Computed values

Q: What does r2SCAN+rVV10 give for monoclinic SmNd2Na3Te6 in C2/m?
A: The effective electron mass in the b direction is 0.39 mₑ, the m_e* along a is 0.39 mₑ and the effective mass of electrons along the ab-plane normal is 0.56 mₑ.

Task: estimate the r2SCAN+rVV10 result for monoclinic C18H17N3S2 in P21.
Answer: m_e* (3° from [001]) 4.7 mₑ and effective electron mass in the b direction 12 mₑ